According to HSE06 on r²SCAN+rVV10 geometries, a free-standing (110) film of 6 cation layers cut from tetragonal (P42/nmc) Hf0.5Zr0.5O2 (indexed on a 3.6 × 3.6 × 5.2 Å cell, Hf and Zr in alternate planes, with 1 × (O added as a peroxide) on each face per 26 Å² cell) (remark: this method missed its lab check; it may have no barrier to the lower form; only metastable; the k-mesh can miss a band edge) has an ionisation energy (from the bulk band edge, face with the higher vacuum level) of 8.73 eV and an ionisation energy (from the bulk band edge, face with the lower vacuum level) of 8.65 eV. According to r²SCAN+rVV10, a slab model of the monoclinic ZrO2 (011) surface (P21/c, free-standing, 8 cation layers) (H2O adsorbed on both faces, 4 per 38 Å² on each) (remark: the same calculation in HSE06 missed its lab check; some molecules are loosely bound and turn easily; sensitive to the arrangement of H; the k-mesh can miss a band edge) has an ionisation energy (from the bulk band edge, mean of both faces) of 5.34 eV.